## InAl7N8 in Cm, Ti on Al's site, an ordered alloy, on the 4b site with 4 N neighbours at a mean 1.90 Å
r2SCAN results
unpaired-spin count for q = +1: 0.0
unpaired-spin count for q = 0: 1
local magnetic moment on the Ti atom in charge state 0, within its PAW sphere: 0.85 Bohr magnetons

## tetragonal barium titanate, Zn<sub>Ti</sub>
r2SCAN results
remark: the perfect host is probably unstable at 0 K
unpaired-spin count for q = 0: 0.0
unpaired-spin count for q = -1: 1
unpaired-spin count for q = -2: 0.0

## monoclinic HfO2 in P21/c, C on Hf's site
r2SCAN results
unpaired-spin count for q = +3: 1
unpaired-spin count for q = +2: 0.0
unpaired-spin count for q = +1: 1
unpaired-spin count for q = 0: 0.0
unpaired-spin count for q = -2: 0.0
unpaired-spin count for q = -4: 0.0

## zinc orthostannate (Zn<sub>2</sub>SnO<sub>4</sub>) in P4<sub>1</sub>22, C<sub>Zn</sub>, 4a site, CN = 6 (O), d<sub>avg</sub> = 2.13 Å
r2SCAN results
remark: a lower state may be missing
unpaired-spin count for q = +2: 0.0
unpaired-spin count for q = +1: 1

## monoclinic zirconia, Pd<sub>i</sub>
r2SCAN results
remark: the spin is unsure; a lower state may be missing
unpaired-spin count for q = +4: 0.0
unpaired-spin count for q = +3: 1
unpaired-spin count for q = +2: 0.0
unpaired-spin count for q = 0: 0.0
local magnetic moment on the Pd atom in charge state +3, within its PAW sphere: 0.53 Bohr magnetons

## wurtzite InN in P63mc, interstitial Fe
r2SCAN results
remark: a lower state may be missing
unpaired-spin count for q = +3: 5
unpaired-spin count for q = +2: 4
local magnetic moment on the Fe atom in charge state +3, within its PAW sphere: 3.58 Bohr magnetons
local magnetic moment on the Fe atom in charge state +2, within its PAW sphere: 3.24 Bohr magnetons

## ZB indium arsenide, Mn<sub>In</sub>
r2SCAN+rVV10 results
unpaired-spin count for q = 0: 4
unpaired-spin count for q = -1: 5
local magnetic moment on the Mn atom in charge state 0, within its PAW sphere: 4.10 Bohr magnetons
local magnetic moment on the Mn atom in charge state -1, within its PAW sphere: 4.24 Bohr magnetons

## 3C-SiC in F-43m, Li on C's site
r2SCAN results
remark: the spin is unsure
unpaired-spin count for q = +3: 0.0
unpaired-spin count for q = +2: 1
local magnetic moment on the Li atom in charge state +2, within its PAW sphere: 0.01 Bohr magnetons

## cubic boron arsenide, Ta<sub>i</sub>
r2SCAN results
remark: the spin is unsure; a lower state may be missing
unpaired-spin count for q = +2: 1
unpaired-spin count for q = +1: 0.0
unpaired-spin count for q = 0: 1
unpaired-spin count for q = -1: 0.0
local magnetic moment on the Ta atom in charge state +2, within its PAW sphere: 0.27 Bohr magnetons
local magnetic moment on the Ta atom in charge state 0, within its PAW sphere: 0.23 Bohr magnetons

## α-tellurium dioxide, N<sub>i</sub>
r2SCAN results
remark: the spin is unsure; a lower state may be missing
unpaired-spin count for q = +3: 0.0
unpaired-spin count for q = 0: 1
unpaired-spin count for q = -1: 0.0
unpaired-spin count for q = -3: 0.0

## Al<sub>7</sub>ScN<sub>8</sub> in Cm, Ni<sub>Al</sub>, ordered compound, not a random alloy, Wyckoff site 2a, 4 × N at d<sub>avg</sub> = 1.91 Å
r2SCAN results
unpaired-spin count for q = 0: 3
unpaired-spin count for q = -1: 2
unpaired-spin count for q = -2: 1
unpaired-spin count for q = -3: 0.0
local magnetic moment on the Ni atom in charge state 0, within its PAW sphere: 1.76 Bohr magnetons
local magnetic moment on the Ni atom in charge state -1, within its PAW sphere: 1.55 Bohr magnetons

## rutile titanium dioxide in P4<sub>2</sub>/mnm, Cr<sub>i</sub>
r2SCAN results
remark: a lower state may be missing
unpaired-spin count for q = +6: 0.0
unpaired-spin count for q = +4: 2
unpaired-spin count for q = +3: 3
unpaired-spin count for q = +2: 2
local magnetic moment on the Cr atom in charge state +4, within its PAW sphere: 1.76 Bohr magnetons
local magnetic moment on the Cr atom in charge state +3, within its PAW sphere: 2.45 Bohr magnetons

## tausonite (strontium titanate), Ru<sub>Sr</sub>
r2SCAN results
remark: the spin is unsure
unpaired-spin count for q = +3: 1
unpaired-spin count for q = +1: 1
unpaired-spin count for q = 0: 0.0
unpaired-spin count for q = -2: 0.0
local magnetic moment on the Ru atom in charge state +3, within its PAW sphere: 0.76 Bohr magnetons
local magnetic moment on the Ru atom in charge state +1, within its PAW sphere: 0.88 Bohr magnetons

## YAG (YAG), In<sub>Y</sub>
r2SCAN results
unpaired-spin count for q = +1: 1
unpaired-spin count for q = 0: 0.0

## wurtzite cadmium sulfide, P<sub>S</sub>
r2SCAN+rVV10 results
unpaired-spin count for q = +3: 0.0
unpaired-spin count for q = 0: 1
unpaired-spin count for q = -1: 0.0

## alpha-silicon nitride, Ga<sub>Si</sub>, 6c Wyckoff site, 4 N neighbors, mean distance 1.73 Å
r2SCAN results
unpaired-spin count for q = 0: 1
unpaired-spin count for q = -1: 0.0

## 3R-MoS2 in R3m, interstitial Zn
r2SCAN+rVV10 results
remark: the spin is unsure; a lower state may be missing
unpaired-spin count for q = +2: 0.0
unpaired-spin count for q = +1: 1
unpaired-spin count for q = 0: 0.0
local magnetic moment on the Zn atom in charge state +1, within its PAW sphere: 0.11 Bohr magnetons

## Cu2O in Pn-3m, interstitial Li
r2SCAN results
remark: a lower state may be missing
unpaired-spin count for q = +1: 0.0
unpaired-spin count for q = 0: 1
local magnetic moment on the Li atom in charge state 0, within its PAW sphere: 0.00 Bohr magnetons

## 1T-HfS2 in P-3m1, Al on Hf's site
r2SCAN+rVV10 results
unpaired-spin count for q = 0: 1
unpaired-spin count for q = -1: 0.0

## β-MoSi2 in P6222, S on Si's site
r2SCAN results
unpaired-spin count for q = +2: 0.0
unpaired-spin count for q = +1: 1
unpaired-spin count for q = 0: 0.0
unpaired-spin count for q = -2: 0.0
local magnetic moment on the S atom in charge state +1, within its PAW sphere: 0.06 Bohr magnetons

## hexagonal molybdenum ditelluride, Ge<sub>Te</sub>
r2SCAN+rVV10 results
remark: a lower state may be missing
unpaired-spin count for q = -1: 1
local magnetic moment on the Ge atom in charge state -1, within its PAW sphere: 0.23 Bohr magnetons

## diamond cubic Si in Fd-3m, K on Si's site
r2SCAN results
remark: the spin is unsure
unpaired-spin count for q = 0: 1
unpaired-spin count for q = -1: 0.0
local magnetic moment on the K atom in charge state 0, within its PAW sphere: 0.02 Bohr magnetons

## dysprosium oxide (Dy<sub>2</sub>O<sub>3</sub>) in Ia-3, Cu<sub>i</sub>
r2SCAN results
remark: the spin is unsure; a lower state may be missing
unpaired-spin count for q = +3: 2
unpaired-spin count for q = +2: 1
unpaired-spin count for q = +1: 0.0
unpaired-spin count for q = 0: 1
unpaired-spin count for q = -1: 0.0

## B-tantalum pentoxide in C2/c, Mg<sub>i</sub>
r2SCAN results
remark: a lower state may be missing
unpaired-spin count for q = +2: 0.0
unpaired-spin count for q = +1: 1